When AlB2-type hafnium diboride (P6/mmm) (at 10 GPa) is calculated with GGA-PBEsol (remark: doubtful), the ρ_ph(300 K) in the ab plane is 3.840 uOhm cm and the ρ_ph(300 K) along c is 4.779 uOhm cm. In experiments on HfB2 (P6/mmm) at ambient pressure, the resistivity is 10 μΩ cm and the resistivity is 8.8 μΩ cm (293 K).